Crystal	Case	Functional	Remark	Core-level O 1s binding-energy shift (relative to O bonded to C in gaseous CoCp(CO)2, after adding the adsorbate-free surface's work function) [eV]
clean (0001) surface of ruthenium	O atom (in C6H5CoO; bonded to C, and to Ru of the surface) of reacted CoCp(CO)2 (split into C6H5CoO (on Ru) and CO (on Ru)), coverage 0.99 × 10¹⁴ cm⁻²	PBEsol ΔSCF on r2SCAN+rVV10 geometries	not checked against measurements; other products may be lower	-2.89